| compound | system | functional | remark | Gibbs free energy of association of the separated reactants into the reactant complex at 25 °C [kJ/mol] | Gibbs energy of activation Δ‡G at 25 °C referenced to the separated reactants (Ge–Cl bond making, Ge–Te bond breaking) [kJ/mol] | ΔGPC relative to isolated reactants (T = 25 °C) [kJ/mol] |
|---|---|---|---|---|---|---|
| cleavage of the Ge–Te bond by HCl in water for the GeH2(OH)-TeGeH3 cluster model of GeTe | extra explicit H2O: 3, etchant: 1 mol/L, preassociated, pathway: direct, no adduct | LC-ωPBE-D3(BJ)/SMD//B3LYP-D4 | this method missed its lab check | 11.0 | 57.5 | 31.4 |